crystal & space group & theory & avg. NN distance at the Sc site (6 neighbors) [angstrom] \\
\hline
ScSbSeTe2 & Cm & PBEsol & 2.862 \\
YScGa6N8 & C2/m & r2SCAN & 2.197 \\
ScGaAl6N8 & C2/m & PBEsol & 2.121 \\
Sc2GeSiO7 & Cm & r2SCAN & 2.128 \\
ScGaO3 & C2/m & PBE & 2.138 \\
Ga3ScO6 & Cm & PBEsol & 2.097 \\
Sc3InO6 & Pc & PBEsol & 2.128 \\
ScGaAl2O6 & Cm & PBEsol & 2.085 \\
Pb2ScTaS6 & C2/m & PBE & 2.575 \\
ScSbTe3 & Cc & PBE & 2.988 \\
Cu3Sc2AlO6 & C2/m & PBE & 2.131 \\
InScO3 & C2/m & r2SCAN & 2.151 \\